SrCaSn6 (space group R-3m), (10-11) face, t_film = 11.5 Å by WC (remark: doubtful: it includes the strain energy of another functional's geometry) => specific surface energy 0.51 J m-2
La4RuIr (space group Cmmm), (100) surface, 9.4 Å film by DFT-r2SCAN => specific surface energy 0.71 J m-2
AuZnGe (space group F-43m), (110) face, t_film = 10.7 Å by r²SCAN+SOC (remark: doubtful: it includes the strain energy of another functional's geometry) => specific surface energy 0.82 J m-2
V2NAs (space group P6_3/mmc), (11-20) face, t_film = 4.6 Å by DFT-HSE06 (remark: doubtful: it includes the strain energy of another functional's geometry) => specific surface energy 1.39 J m-2
Mg4Co (space group C2/c), (001) surface, 15.6 Å film by DFT-HSE06 (remark: doubtful: it includes the strain energy of another functional's geometry) => specific surface energy 0.87 J m-2
Sc2HfIr2 (space group P-3m1), (11-20) surface, 4.5 Å film by PET-OMAD-S (machine-learned potential) => specific surface energy 1.63 J m-2
FeIr2 (space group C2/m), (001) surface, 12.1 Å film by r²SCAN+rVV10 (remark: not the ground state; doubtful: it includes the strain energy of another functional's geometry) => specific surface energy 3.23 J m-2
LuPb2 (space group I4/mmm), (110) face, t_film = 10.9 Å by DFT-PBEsol => specific surface energy 0.70 J m-2
ScInSe2 (space group R-3m), (11-20) face, t_film = 3.9 Å by DFT-r2SCAN => specific surface energy 0.38 J m-2
lithium yttrium tetrafluoride (LiYF4) (space group I4_1/a), (101) face, t_film = 9.3 Å by optB88-vdW (remark: doubtful: it includes the strain energy of another functional's geometry) => specific surface energy 1.22 J m-2
LaPb (space group I4_1/amd), (001) face, t_film = 22.1 Å by DFT-PBEsol => specific surface energy 0.60 J m-2
Ca5Zn4Ge (space group P4/mmm), (110) face, t_film = 5.1 Å by DFT (LDA) (remark: doubtful: it includes the strain energy of another functional's geometry) => specific surface energy 0.97 J m-2